Calculated properties

SOGGA gives a substitutional La impurity at the Sr site in hexagonal Al2Ag3Sr (space group P6/mmm) (25% La doping) a density of states within about 0.4 eV of the Fermi level of 0.499 states/eV per atom.
r2SCAN meta-GGA predicts that rhombohedral VHf4C5 (space group R-3m) has a density of states within about 0.4 eV of the Fermi level of 0.247 states/eV per atom.
OFR2 predicts that monoclinic Mn3CuMgO8 (space group C2/m) has a density of states within about 0.4 eV of the Fermi level of 0.386 states/eV per atom, a spin polarisation near the Fermi level of -7.48 % and a largest spin moment on one atom of 2.578 μB.
r2SCAN meta-GGA gives Hg substituting for Zn in VNi2Zn (space group P4/mmm) (1 in 8) a density of states within about 0.4 eV of the Fermi level of 0.698 states/eV per atom.
HSE12s gives orthorhombic Cd7YSe8 (space group Fmm2) (close dopant pair) a density of states within about 0.4 eV of the Fermi level of 0.137 states/eV per atom.
rVV10 gives PdNb2S6 (space group C2/m) a density of states within about 0.4 eV of the Fermi level of 0.170 states/eV per atom.
GGA-PBEsol gives neutral antisite vanadium on the Cr sublattice (14-fold site) in tetragonal Cr3V2 (space group I4/mmm) (periodic cell with 25 atoms) a density of states within about 0.4 eV of the Fermi level of 0.840 states/eV per atom.
WC gives a substitutional Cd impurity at the Pd site in tetragonal InAgAuPd (space group I-4m2) (20% Cd doping) a density of states within about 0.4 eV of the Fermi level of 0.327 states/eV per atom.
r2SCAN meta-GGA gives neutral interstitial C in rhombohedral Y5C (space group R-3m) (periodic cell with 24 atoms) a density of states within about 0.4 eV of the Fermi level of 1.087 states/eV per atom.
GGA-PBEsol gives a substitutional I impurity at the Se site in trigonal Y3Sb2Se (space group P-3m1) (1-in-4 replacement) a density of states within about 0.4 eV of the Fermi level of 0.358 states/eV per atom.
HSE06 hybrid DFT gives YbPt3 (space group Pm-3m) a density of states within about 0.4 eV of the Fermi level of 2.889 states/eV per atom.
r2SCAN meta-GGA gives a substitutional Ni impurity at the Al site in hexagonal Ti3AlC2 (titanium aluminium carbide 312) (space group P63/mmc) (1-in-8 replacement) a density of states within about 0.4 eV of the Fermi level of 0.365 states/eV per atom.
HSE12s gives a neutral interstitial C atom in trigonal Al8HfSc3 (space group P3m1) (periodic cell with 36 atoms) a density of states within about 0.4 eV of the Fermi level of 0.378 states/eV per atom.
BEEF-vdW gives TiMo7 (space group P4/mmm) a density of states within about 0.4 eV of the Fermi level of 0.584 states/eV per atom.
r2SCAN meta-GGA gives a substitutional Sb impurity at the As site (site 2 of 2) in tetragonal La8As5P (space group I-4) (20% Sb doping) a density of states within about 0.4 eV of the Fermi level of 0.770 states/eV per atom.
r2SCAN meta-GGA gives Sc substituting for Hf (3-fold site) in Cr2Hf2C3 (space group R3m) (12.5% Sc) a density of states within about 0.4 eV of the Fermi level of 0.243 states/eV per atom, a spin polarisation near the Fermi level of 14.14 %, a net spin moment of the cell of 17.13 μB and a largest spin moment on one atom of 2.362 μB.